Simulation summary

formula & symmetry & case & functional & result \\
\hline
nickel chromium oxide (Ni₃Cr₂O₈) & C222₁ & at 300 K & r2SCAN+U & intragranular κ_lat along the a axis (grain size 100 nm) 6.2 W m-1 K-1; phonon thermal conductivity in the b direction inside one 100 nm grain 4.7 W m-1 K-1; κL along c in a single 100 nm grain 6.5 W m-1 K-1 \\
La3CoO6 & Cmc21 & - & r2SCAN+U and HSE06 & maximum thickness-shear electromechanical coupling coefficient k² 0.2 %; maximum e31,f 0.37 C/m²; highest figure of merit for piezoelectric energy harvesting 0.83 GPa \\